Simulation summary

TiSi2 (Fddd), C migration by the interstitial mechanism, with a the shortest axis and c the longest | RPBE on rescaled r2SCAN geometries (remark: not checked against measurements) | migration energy Em along [100] excluding zero-point energy: 0.90 eV | ZPE-corrected migration barrier in the [100] direction (ZPE from r2SCAN): 0.87 eV
orthorhombic NiSi (nickel monosilicide) (Pnma), Cl diffusing interstitially, at rest Cl takes a site of Si and pushes that atom out | PBEsol on rescaled r2SCAN geometries (remark: not checked against measurements; the small cell strains the interstitial, raising its energy; the small cell strains the saddle, raising its energy; an unconverged hop may be higher; a lower path may have been missed; reaching this path from the most stable site may cost more) | migration energy Em along [100] excluding zero-point energy: 1.38 eV | ZPE-corrected migration barrier in the [100] direction (ZPE from r2SCAN): 1.39 eV